Computed values

According to r2SCAN+rVV10//rev-vdW-DF2, C2H4 adsorbed on Ir(100) (remark: the same calculation in rev-vdW-DF2 missed its lab check on binding energies) has a harmonic-oscillator adsorption free energy at 10 Pa, 200 °C of -0.70 eV, a harmonic-oscillator adsorption free energy at 10 Pa, 300 °C of -0.45 eV and a harmonic-oscillator adsorption free energy at 10 Pa, 400 °C of -0.20 eV.
At the r2SCAN+rVV10//rev-vdW-DF2 level, N2 adsorbed on Al/Ru-terminated RuAl(110) (remark: the same calculation in rev-vdW-DF2 missed its lab check on binding energies; the slab's lower magnetic state isn't used) shows a harmonic-oscillator adsorption free energy at 10 Pa, 200 °C of 0.11 eV, a harmonic-oscillator adsorption free energy at 10 Pa, 300 °C of 0.32 eV and a harmonic-oscillator adsorption free energy at 10 Pa, 400 °C of 0.54 eV.